Crystal, Symmetry, Method, Result
KSr2BiF8, I4/mmm, DFT-r2SCAN, electric field gradient V_zz at K 1.26 ×10²¹ V/m²; (V_xx − V_yy)/V_zz at the K site 0.00; K quadrupolar coupling constant C_Q (absolute value) 1.83 MHz; highest zero-field quadrupole resonance frequency of the K nuclei 0.916 MHz; electric field gradient V_zz at Sr 0.80 ×10²¹ V/m²; (V_xx − V_yy)/V_zz at the Sr site 0.00
C8H20I4N2O2Pb, C2/c, r2SCAN+rVV10, electric field gradient V_zz at N -1.32 ×10²¹ V/m²; (V_xx − V_yy)/V_zz at the N site 0.92; N quadrupolar coupling constant C_Q (absolute value) 0.652 MHz; highest zero-field quadrupole resonance frequency of the N nuclei 0.638 MHz; electric field gradient V_zz at Pb -4.47 ×10²¹ V/m²; (V_xx − V_yy)/V_zz at the Pb site 0.71
Ta4VS8, P63/mmc, DFT-r2SCAN, V/N 18.1 Å³ per atom
La2ON, P-3m1, DFT-r2SCAN, occupation n_2p per N atom 3.9; occupied N 2p band center relative to the Fermi level -2.94 eV